Calculated properties

| compound | case | method | remark | mean absolute ¹⁷O NQCC (C_Q) of 8 oxygen sites [MHz] | smallest absolute ¹⁷O quadrupole coupling constant C_Q among 8 sites [MHz] | ¹⁷O NMR quadrupolar coupling magnitude abs(C_Q), highest of 8 sites [MHz] | SD (1σ) of abs(C_Q) for ¹⁷O over 8 sites [MHz] |
|---|---|---|---|---|---|---|---|
| InGaZnO4 (amorphous, low density, 5.24 g/cm³) | O atom (of those within 4 Å) whose 1s level changes most at an O vacancy holding two H (charge 0) | HSE06 on r2SCAN geometries | such values missed their lab check; a learned potential made the glass; some sites include a lasting rearrangement of the glass | 3.52 | 1.19 | 5.11 | 1.45 |